DFT results

Within r2SCAN meta-GGA, Gd-155 Mossbauer data on Gd₂O₇Zr₂ (space group Fd3̄m, No. 227) is found to have a Gd isomer shift relative to the SmPd₃ source of 0.62 mm/s, a Gd quadrupole interaction eQV_zz of -8.63 mm/s, an electric field gradient Vzz at Gd of -19.6 ×10²¹ V/m² and a η of the EFG at Gd of 0.00.
Gd-155 Mossbauer data on GdHg (space group Pm3̄m, No. 221) was studied in r2SCAN meta-GGA, where its Gd isomer shift relative to the SmPd₃ source equals 0.36 mm/s and its Gd quadrupole interaction eQV_zz equals 0.00 mm/s.
Within r2SCAN meta-GGA, Gd-155 Mossbauer data on GdGeIr (space group Pnma, No. 62) is found to have a Gd isomer shift relative to the SmPd₃ source of 0.40 mm/s, a Gd quadrupole interaction eQV_zz of -2.58 mm/s, an electric field gradient Vzz at Gd of -5.86 ×10²¹ V/m² and a η of the EFG at Gd of 0.94.
Gd-155 Mossbauer data on GdLiS₃Yb (space group C2/m, No. 12) was studied in r2SCAN meta-GGA, where its Gd isomer shift relative to the SmPd₃ source equals 0.51 mm/s, its Gd quadrupole interaction eQV_zz equals -0.59 mm/s and its electric field gradient Vzz at Gd equals -1.33 ×10²¹ V/m².
Within r2SCAN meta-GGA, Gd-155 Mossbauer data on F₅GdPb (space group C2/c, No. 15) is found to have a Gd isomer shift relative to the SmPd₃ source of 0.59 mm/s, a Gd quadrupole interaction eQV_zz of 4.95 mm/s, an electric field gradient Vzz at Gd of 11.2 ×10²¹ V/m² and a η of the EFG at Gd of 0.00.
Within r2SCAN meta-GGA, Gd-155 Mossbauer data on CuGd₂O₁₂Se₄ (space group P2₁/c, No. 14) is found to have a Gd isomer shift relative to the SmPd₃ source of 0.62 mm/s, a Gd quadrupole interaction eQV_zz of 6.06 mm/s, an electric field gradient Vzz at Gd of 13.8 ×10²¹ V/m² and a η of the EFG at Gd of 0.39.
Gd-155 Mossbauer data on CoGa₅Gd (space group P4/mmm, No. 123) was studied in r2SCAN meta-GGA, where its Gd isomer shift relative to the SmPd₃ source equals 0.56 mm/s, its Gd quadrupole interaction eQV_zz equals -0.28 mm/s, its electric field gradient Vzz at Gd equals -0.64 ×10²¹ V/m² and its η of the EFG at Gd equals 0.54.
Within r2SCAN meta-GGA, the 155Gd Mössbauer spectrum of GdMgIn (space group P-62m) is found to have a Gd isomer shift relative to the SmPd₃ source of 0.44 mm/s and a η of the EFG at Gd of 0.94.